{"compound": "trigonal VSi4C5", "space_group": "P3m1", "method": "HSE06", "remark": "doubtful: it includes the strain energy of another functional's geometry", "ΔHf [eV/atom]": -0.17}
{"compound": "In3AlSb3As", "space_group": "Pmm2", "method": "r2SCAN+SOC", "cell volume per atom [Å^3/atom]": 31.7}
{"compound": "Mg2ZnAsClI2", "space_group": "Pm", "method": "PBEsol", "cell volume per atom [Å^3/atom]": 31.0}
{"compound": "monoclinic ordered Sn0.2Si0.4Ge0.4", "space_group": "Cm", "method": "SCAN", "remark": "doubtful: it includes the strain energy of another functional's geometry", "ΔE_mix vs. C2/m SnSi4 and C2/m SnGe4 [meV per atom]": 21.48}
{"compound": "Cu2In2SO3", "space_group": "Cm", "method": "PBEsol", "remark": "doubtful: the cells may differ in a second way, such as a distortion that only some of them made, so their differences needn't come from the stated change", "ΔHf [eV/atom]": -0.90}
{"compound": "orthorhombic La3Y3Hg3Mg2Al", "space_group": "Imm2", "method": "PBEsol", "density of states N(E) averaged over approximately EF ± 0.4 eV [states/eV per atom]": 0.941, "Voigt–Reuss–Hill shear modulus [GPa]": 20.05, "VRH-averaged elastic modulus E [GPa]": 53.54, "Poisson's ratio (Voigt–Reuss–Hill average)": 0.335, "longitudinal wave velocity of the polycrystalline aggregate [km s⁻¹]": 3.390, "polycrystalline transverse sound velocity [km s⁻¹]": 1.689}
{"compound": "chalcopyrite CuGaTe2", "method": "r2SCAN", "unit-cell parameter a [Å]": 6.031, "lattice constant c [Å]": 12.02, "density ρ [g/cm3]": 5.902, "mean nearest-neighbour distance [Å]": 2.590, "experiment": "a = 6.013, c = 11.92 Å (chalcopyrite), density 5.99 g/cm³ (chalcopyrite)"}
{"compound": "tetragonal Mg-Pt-Sn compound MgPt6Sn", "space_group": "P4/mmm", "method": "MACE-MPA-0 (machine-learned potential)", "cell volume per atom [Å^3/atom]": 16.1}